Computed values

compound & space group & case & method & result \\
\hline
Co1 O6 Sr2 V1 & Fm$\bar{3}$m, no. 225 & - & PET-MAD-S 1.6 (machine-learned potential) & lowest Γ-point phonon frequency excluding acoustic modes (imaginary reported as negative) 84.92 cm^-1 \\
MgCo6GaC2 & Fm-3m & - & PET-OMat-S (machine-learned potential) & lowest Γ-point phonon frequency excluding acoustic modes (imaginary reported as negative) 86.41 cm^-1 \\
As$_2$Se$_3$ (diarsenic triselenide) & - & two-dimensional (2D) nanosheet, +2.4% biaxial strain in its plane & MACE-MPA-0 (machine-learned potential) & lowest Γ-point phonon frequency excluding acoustic modes (imaginary reported as negative) 32.30 cm^-1 \\
Cd4 Sb2 Te1 & I4/mmm, no. 139 & - & PET-OMAD-S (machine-learned potential) & lowest Γ-point phonon frequency excluding acoustic modes (imaginary reported as negative) -47.18 cm^-1 \\
Ca1 Cu6 Ge2 & P4/mmm, no. 123 & - & PET-OMAD-S (machine-learned potential) & lowest Γ-point phonon frequency excluding acoustic modes (imaginary reported as negative) 31.86 cm^-1 \\
Br1 H1 I1 Lu1 & P$\bar{3}$m1, no. 164 & - & optB88-vdW & lowest Γ-point phonon frequency excluding acoustic modes (imaginary reported as negative) 20.40 cm^-1 \\
Cl4 Hf2 Se1 Te3 & Cm, no. 8 & - & SevenNet-l3i5+D3(BJ) (machine-learned potential) & lowest Γ-point phonon frequency excluding acoustic modes (imaginary reported as negative) 41.25 cm^-1 \\
Br2 Ca1 Cl4 K1 Sb1 & C2, no. 5 & - & PET-OMat-S (machine-learned potential) & lowest Γ-point phonon frequency excluding acoustic modes (imaginary reported as negative) 32.64 cm^-1 \\
Cs3AgGe4 & Pmmn & - & PBEsol & lowest Γ-point phonon frequency excluding acoustic modes (imaginary reported as negative) 20.34 cm^-1 \\
NbMo2C2 & R-3m & - & SevenNet-l3i5 (machine-learned potential) & lowest Γ-point phonon frequency excluding acoustic modes (imaginary reported as negative) 112.9 cm^-1 \\
Li2 Mg1 S4 Ti1 & I$\bar{4}$2m, no. 121 & - & MACE-MPA-0 (machine-learned potential) & lowest Γ-point phonon frequency excluding acoustic modes (imaginary reported as negative) 106.6 cm^-1 \\
Pb1 Pd1 Ti1 & F$\bar{4}$3m, no. 216 & - & PET-OMat-S+D3(BJ) (machine-learned potential) & lowest Γ-point phonon frequency excluding acoustic modes (imaginary reported as negative) 172.2 cm^-1 \\
Au3NO3Se & R3c & - & PBEsol & lowest Γ-point phonon frequency excluding acoustic modes (imaginary reported as negative) 35.28 cm^-1 \\
C$_{14}$H$_4$I$_6$N$_4$ & P$\bar{1}$, no. 2 & - & PET-MAD-S 1.6+D3(BJ) (machine-learned potential) & lowest Γ-point phonon frequency excluding acoustic modes (imaginary reported as negative) 27.15 cm^-1 \\
Ba2 Mg1 N1 Zn1 & P4/mmm, no. 123 & - & HSE06 & lowest Γ-point phonon frequency excluding acoustic modes (imaginary reported as negative) 35.75 cm^-1 \\
Al6 Co1 Rh1 & R3m, no. 160 & - & SevenNet-0 (machine-learned potential) & lowest Γ-point phonon frequency excluding acoustic modes (imaginary reported as negative) 45.45 cm^-1 \\
Ga1 Mo1 Ni2 & P4/mmm, no. 123 & - & PET-OMat-S (machine-learned potential) & lowest Γ-point phonon frequency excluding acoustic modes (imaginary reported as negative) 132.3 cm^-1 \\
LiInO2 & R-3m & - & SevenNet-l3i5 (machine-learned potential) & lowest Γ-point phonon frequency excluding acoustic modes (imaginary reported as negative) -124.5 cm^-1 \\
Ni1 O3 Zn2 & P$\bar{3}$m1, no. 164 & - & rigid-ion Morse (force field) & lowest Γ-point phonon frequency excluding acoustic modes (imaginary reported as negative) 138.2 cm^-1 \\
As1 Hg1 P1 & P3m1, no. 156 & - & PBEsol & lowest Γ-point phonon frequency excluding acoustic modes (imaginary reported as negative) 13.99 cm^-1 \\
Cd2GeSiP4 & I-4 & - & SevenNet-l3i5 (machine-learned potential) & lowest Γ-point phonon frequency excluding acoustic modes (imaginary reported as negative) 62.71 cm^-1 \\
Ti2Ni6B & Fm-3m & - & PET-OMat-S (machine-learned potential) & lowest Γ-point phonon frequency excluding acoustic modes (imaginary reported as negative) 101.5 cm^-1 \\
Ag4 Au5 Pd1 & P2/m, no. 10 & - & PBEsol & lowest Γ-point phonon frequency excluding acoustic modes (imaginary reported as negative) 55.48 cm^-1 \\
Ir3 Pt4 W1 & I4/mmm, no. 139 & - & PET-OMat-S (machine-learned potential) & lowest Γ-point phonon frequency excluding acoustic modes (imaginary reported as negative) 78.49 cm^-1 \\
HgBe2Te3 & Imm2 & - & PBEsol & lowest Γ-point phonon frequency excluding acoustic modes (imaginary reported as negative) 38.83 cm^-1; average ε$_∞$ 9.563; directionally averaged long-wavelength refractive index 3.092 \\
Cd1 Pb1 Rb2 Te4 & I$\bar{4}$2m, no. 121 & - & BEEF-vdW & lowest Γ-point phonon frequency excluding acoustic modes (imaginary reported as negative) 32.85 cm^-1 \\
Ta3 Zn2 Zr1 & Fmm2, no. 42 & - & PET-OMAD-S (machine-learned potential) & lowest Γ-point phonon frequency excluding acoustic modes (imaginary reported as negative) 72.25 cm^-1 \\
Mg1 Pb3 Se2 Te2 & Cmmm, no. 65 & - & MACE-MPA-0 (machine-learned potential) & lowest Γ-point phonon frequency excluding acoustic modes (imaginary reported as negative) -114.2 cm^-1 \\
Ag2 Cu1 Sn2 & I4/mmm, no. 139 & - & PBEsol & lowest Γ-point phonon frequency excluding acoustic modes (imaginary reported as negative) 32.07 cm^-1 \\
Ge1 Nb1 Ta1 & I4/mmm, no. 139 & - & PET-OMat-S (machine-learned potential) & lowest Γ-point phonon frequency excluding acoustic modes (imaginary reported as negative) 74.99 cm^-1 \\
PdAu2Sn4 & R-3m & - & PET-OMat-S (machine-learned potential) & lowest Γ-point phonon frequency excluding acoustic modes (imaginary reported as negative) 23.24 cm^-1 \\
Al3 Co3 Ta1 Ti1 & Pmm2, no. 25 & - & r²SCAN & lowest Γ-point phonon frequency excluding acoustic modes (imaginary reported as negative) 46.95 cm^-1 \\